| formula | space group | theory | result |
|---|---|---|---|
| CaW(PO4)2 | C2/m | HSE06 | magnitude of the largest W magnetic moment within atomic spheres 0.91 μB |
| BiGaIr2S6 | P2_1/m | r2SCAN | rigidity modulus 35.1 GPa; Young's modulus of elasticity 88.7 GPa; Poisson's ratio 0.26; theoretical density 7.04 g/cm³; incompressibility K 57.2 GPa; universal elastic anisotropy index 1.3 |
| LiMo6Cl13 | P-1 | r2SCAN+U | nearest-neighbour Li–Cl distance 2.39 Å; nearest-neighbour Mo–Cl distance 2.43 Å |
| Fe3Co4Al | P4/mmm | r2SCAN | nearest-neighbour Fe–Co distance 2.44 Å; nearest-neighbour Co–Al distance 2.48 Å |